First-principles data

| Formula | System | Theory | Remark | Result |
|---|---|---|---|---|
| the aqueous cleavage of the Si-N bond of Si(OH)3-NHSiH3 (a cluster model of silicon nitride) by F⁻ | 2 further explicit waters, etchant at 1 mol/L, associative path | ωB97M-V/SMD//B3LYP-D4 | this method missed its lab check | electronic energy of the pre-reaction complex with respect to the separated reactants -66.6 kJ mol⁻¹; ΔE‡_el (separated reactants → TS1, Si-F bond formation) -46.7 kJ mol⁻¹; electronic energy of formation of the first intermediate (adduct) from the isolated reactants -62.6 kJ mol⁻¹; electronic energy ΔE of the second TS (transfer of H) measured from the separated reactants -12.4 kJ mol⁻¹; electronic energy change on forming the second intermediate (an adduct) from the isolated reactants -23.4 kJ mol⁻¹; electronic energy of the hydrogen-transfer transition state (TS3) referenced to the infinitely separated reactants -19.6 kJ mol⁻¹ |
| the aqueous cleavage of the Al-As bond of Al(OH)2(H2O)-AsH2 (a cluster model of AlAs) by acid hydrolysis with H3O⁺ | 3 further explicit waters, etchant at 1 mol/L, hydrolysis | ωB97M-V/SMD//B3LYP-D4 | this method missed its lab check; includes the metal's uptake of water; the metal may hold too few waters | electronic energy of the pre-reaction complex with respect to the separated reactants -80.7 kJ mol⁻¹; electronic energy of the transition state relative to the separated reactants (Al-As breaks and H transfer) -47.8 kJ/mol; electronic energy of the post-reactive complex measured from the reactants at infinite separation -154.5 kJ mol⁻¹ |
| the aqueous cleavage of the Al-N bond of Al(OH)2(H2O)-NHAl(OH)2(H2O) (a cluster model of AlN) by H3PO4 | 3 further explicit waters, etchant at 1 mol/L, a path on which the metal first binds the new group | ωB97M-V/SMD//B3LYP-D4 | this method missed its lab check; includes the metal's uptake of water; the metal may hold too few waters; forms with a further bridge, which can be much lower, were left out | electronic energy of the pre-reaction complex with respect to the separated reactants -126.3 kJ mol⁻¹; ΔE‡_el (separated reactants → TS1, Al-O bond formation) -106.6 kJ mol⁻¹; electronic energy of the post-reactive complex measured from the reactants at infinite separation -198.6 kJ mol⁻¹ |
| breaking of the silicon-silicon bond in SiH(SiH3)2-SiH3 (a molecular model of silicon) by the OH⁻ ion in water | 4 further explicit waters, etchant at 1 mol/L, associative path | ωB97M-V/SMD//B3LYP-D4 | this method missed its lab check | electronic energy of the pre-reaction complex with respect to the separated reactants -25.6 kJ mol⁻¹; ΔE‡_el (separated reactants → TS1, Si-O bond formation) -17.5 kJ mol⁻¹; electronic energy of formation of the first intermediate (adduct) from the isolated reactants -26.2 kJ mol⁻¹; ΔEel(TS2, Si–Si cleavage) vs. separated reactants -1.5 kJ mol⁻¹; Eel(INT2, bond cleaved, new group on the center) − Eel(separated reactants) -6.3 kJ mol⁻¹; electronic energy of the hydrogen-transfer transition state (TS3) referenced to the infinitely separated reactants 0.6 kJ mol⁻¹ |
| rupture of the silicon–carbon bond of the low-k organosilicate model compound Si(OH)2F-CH3 by the combined action of HF and H3O⁺ in an aqueous medium | 3 further explicit waters, etchant at 1 mol/L, its parts already together, associative path | ωB97M-V/SMD//B3LYP-D4 | this method missed its lab check | electronic energy of the pre-reaction complex with respect to the separated reactants -35.6 kJ mol⁻¹; electronic energy of TS1 (Si–F bond formation and H transfer) relative to the separated reactants -15.8 kJ mol⁻¹; ΔEel(separated reactants → intermediate adduct) -32.0 kJ mol⁻¹; ΔE(TS2, Si–C cleavage + H transfer) vs. separated reactants 81.8 kJ mol⁻¹; electronic energy of the post-reactive complex measured from the reactants at infinite separation -132.8 kJ mol⁻¹ |
| aqueous WO2(OH)-OWO2OH + NH3 reaction (W–O cleavage, WO3 cluster model) | 3 further explicit waters, etchant at 1 mol/L, a path on which the metal first binds the new group | ωB97M-V/SMD//B3LYP-D4 | this method missed its lab check; includes the metal's uptake of water; the metal may hold too few waters; forms with a further bridge, which can be much lower, were left out | electronic energy of the pre-reaction complex with respect to the separated reactants -164.7 kJ mol⁻¹; ΔE‡_el (separated reactants → TS1, W-N bond formation) -97.5 kJ mol⁻¹; relative electronic energy of the intermediate with the bond uncleaved and a new ligand other than water at the metal center (separated reactants = 0) -149.3 kJ mol⁻¹; electronic energy ΔE of the second TS (rupture of the W–O bond) measured from the separated reactants -105.3 kJ mol⁻¹ |
| the aqueous cleavage of the Si-Ge bond of SiH(OH)2-GeH3 (a cluster model of SiGe) by F⁻ with NH4⁺ | 3 further explicit waters, etchant at 1 mol/L, its parts already together, associative path | ωB97M-V/SMD//B3LYP-D4 | this method missed its lab check | electronic energy of the pre-reaction complex with respect to the separated reactants -54.0 kJ mol⁻¹; ΔE‡_el (separated reactants → TS1, Si-F bond formation) -29.8 kJ mol⁻¹; electronic energy of formation of the first intermediate (adduct) from the isolated reactants -45.9 kJ mol⁻¹; electronic energy ΔE of the second TS (rupture of the Si–Ge bond) measured from the separated reactants -37.6 kJ mol⁻¹; Eel(INT2, bond cleaved, new group on the center) − Eel(separated reactants) -56.7 kJ mol⁻¹; electronic energy of the hydrogen-transfer transition state (TS3) referenced to the infinitely separated reactants -36.5 kJ mol⁻¹ |
| Y-O bond breaking by F⁻(aq) in Y2O3 modeled as an Y(OH)F(H2O)-OY(OH)2(H2O) cluster | 3 further explicit waters, etchant at 1 mol/L, a path on which the metal first binds the new group | ωB97M-V/SMD//B3LYP-D4 | this method missed its lab check; includes the metal's uptake of water; the metal may hold too few waters; forms with a further bridge, which can be much lower, were left out | electronic energy of the pre-reaction complex with respect to the separated reactants -149.8 kJ mol⁻¹; ΔE‡_el (separated reactants → TS1, Y-F bond formation) -136.0 kJ mol⁻¹; ΔE(TS2, Y–O cleavage + H transfer) vs. separated reactants -119.1 kJ mol⁻¹ |
| the aqueous cleavage of the Si-O bond of Si(OSiH3)(OH)2-OH (a cluster model of SiO2) by OH⁻ | 3 further explicit waters, etchant at 1 mol/L, associative path | ωB97M-V/SMD//B3LYP-D4 | this method missed its lab check | electronic energy of the pre-reaction complex with respect to the separated reactants -92.6 kJ mol⁻¹; ΔE‡_el (separated reactants → TS1, Si-O bond formation) -44.4 kJ mol⁻¹; ΔEel(separated reactants → intermediate adduct) -85.3 kJ mol⁻¹; ΔE(TS2, Si–O cleavage + H transfer) vs. separated reactants -41.5 kJ mol⁻¹; electronic energy of the post-reactive complex measured from the reactants at infinite separation -91.8 kJ mol⁻¹ |
| the aqueous cleavage of the Si-O bond of SiF3-OHf(OH)3 (a cluster model of a silicate of Hf) by HF with H3O⁺ | 3 further explicit waters, etchant at 1 mol/L, its parts already together, associative path | ωB97M-V/SMD//B3LYP-D4 | this method missed its lab check; includes the metal's uptake of water; the metal may hold too few waters; forms with a further bridge, which can be much lower, were left out | electronic energy of the pre-reaction complex with respect to the separated reactants -155.9 kJ mol⁻¹; ΔE‡_el (separated reactants → TS1, Si-F bond formation) -147.5 kJ mol⁻¹; electronic energy of formation of the first intermediate (adduct) from the isolated reactants -180.1 kJ mol⁻¹; ΔE(TS2, 2 H transfers) relative to separated reactants -138.7 kJ mol⁻¹; electronic energy change on forming the second intermediate (an adduct) from the isolated reactants -158.9 kJ mol⁻¹; electronic energy of the third transition state (formation of the Si–O bond) with respect to the isolated reactants -148.0 kJ mol⁻¹ |
| Si–N bond cleavage by aqueous OH⁻ in the silicon nitride cluster model SiF3-NHSi(NH2)3 | 3 further explicit waters, etchant at 1 mol/L, associative path | ωB97M-V/SMD//B3LYP-D4 | this method missed its lab check | electronic energy of the pre-reaction complex with respect to the separated reactants -56.8 kJ mol⁻¹; electronic energy of TS1 (Si–O bond formation and H transfer) relative to the separated reactants -36.4 kJ mol⁻¹; electronic energy of formation of the first intermediate (adduct) from the isolated reactants -145.4 kJ mol⁻¹; electronic energy ΔE of the second TS (transfer of H) measured from the separated reactants -76.6 kJ mol⁻¹; electronic energy change on forming the second intermediate (an adduct) from the isolated reactants -98.3 kJ mol⁻¹; electronic energy of the hydrogen-transfer transition state (TS3) referenced to the infinitely separated reactants -90.9 kJ mol⁻¹ |
| the aqueous cleavage of the Hf-O bond of Hf(OH)3-OHf(OH)3 (a cluster model of HfO2) by HF | 1 further explicit water, etchant at 1 mol/L, a path on which the metal first binds the new group | ωB97M-V/SMD//B3LYP-D4 | this method missed its lab check; includes the metal's uptake of water; the metal may hold too few waters; forms with a further bridge, which can be much lower, were left out | electronic energy of the pre-reaction complex with respect to the separated reactants -76.1 kJ mol⁻¹; electronic energy of TS1 (Hf–F bond formation and H transfer) relative to the separated reactants -71.5 kJ mol⁻¹; first-intermediate electronic energy (after the metal binds a new group other than water, before bond cleavage) referenced to the reactants at infinite separation -153.9 kJ mol⁻¹; electronic energy ΔE of the second TS (transfer of H) measured from the separated reactants -82.0 kJ mol⁻¹; IM2 electronic energy vs. isolated reactants (non-water ligand added to metal, target bond unbroken) -149.3 kJ mol⁻¹; electronic energy of TS3 (Hf-O bond cleavage) relative to the separated reactants -87.1 kJ mol⁻¹ |
| aqueous cleavage of the Si-O bond of Si(CH=CH2)(CH3)2-OSiH3 (a cluster model of a silylated oxide or low-k film) by HF | 3 further explicit waters, etchant at 1 mol/L, associative path | ωB97M-V/SMD//B3LYP-D4 | this method missed its lab check | electronic energy of the pre-reaction complex with respect to the separated reactants -27.4 kJ mol⁻¹; ΔEel(separated reactants → TS1, Si–F formation + 2 H transfers) 39.0 kJ mol⁻¹; ΔEel(separated reactants → intermediate adduct) 34.5 kJ mol⁻¹; ΔE‡_elec (separated reactants → TS2, Si–O bond rupture, 2 × H transfer) 35.1 kJ mol⁻¹; electronic energy of the post-reactive complex measured from the reactants at infinite separation -37.1 kJ mol⁻¹ |
| NH3-assisted Si(NHSiH3)F2-NHSiH3 + H2O reaction (aqueous Si–N cleavage, silicon nitride cluster model) | 3 further explicit waters, etchant at 1 mol/L, associative path | ωB97M-V/SMD//B3LYP-D4 | this method missed its lab check | electronic energy of the pre-reaction complex with respect to the separated reactants -31.5 kJ mol⁻¹; electronic energy of TS1 (Si–O bond formation and H transfer) relative to the separated reactants -24.9 kJ mol⁻¹; electronic energy of formation of the first intermediate (adduct) from the isolated reactants -97.0 kJ mol⁻¹; electronic energy ΔE of the second TS (transfer of H) measured from the separated reactants -53.5 kJ mol⁻¹; electronic energy change on forming the second intermediate (an adduct) from the isolated reactants -72.3 kJ mol⁻¹; electronic energy of the hydrogen-transfer transition state (TS3) referenced to the infinitely separated reactants -53.4 kJ mol⁻¹ |
| aqueous cleavage of the Ge-O bond of GeH2(GeH3)-OH (a cluster model of germanium) by OH⁻ | 3 further explicit waters, etchant at 1 mol/L, associative path | ωB97M-V/SMD//B3LYP-D4 | this method missed its lab check | electronic energy of the pre-reaction complex with respect to the separated reactants -44.7 kJ mol⁻¹; electronic energy of TS1 (Ge–O bond formation and H transfer) relative to the separated reactants -16.2 kJ mol⁻¹; ΔEel(separated reactants → intermediate adduct) -39.1 kJ mol⁻¹; ΔE(TS2, Ge–O cleavage + H transfer) vs. separated reactants -17.4 kJ mol⁻¹; electronic energy of the post-reactive complex measured from the reactants at infinite separation -44.7 kJ mol⁻¹ |
| oxidation of the Ge–Si bond in the SiGe cluster model Ge(SiH3)3-SiH3 by ClO⁻ in water | 3 further explicit waters, etchant at 1 mol/L, multistep oxidation | ωB97M-V/SMD//B3LYP-D4 | this method missed its lab check | electronic energy of the pre-reaction complex with respect to the separated reactants -30.8 kJ mol⁻¹; ΔE‡_el (separated reactants → TS1, Si-O bond formation) -28.8 kJ mol⁻¹; electronic energy of the intermediate relative to separated reactants, bond intact -30.2 kJ mol⁻¹; electronic energy of the second transition state relative to the separated reactants (Ge-O forms, Ge-Si breaks and O-Cl breaks) -19.6 kJ/mol; electronic energy of the post-reactive complex measured from the reactants at infinite separation -427.5 kJ mol⁻¹ |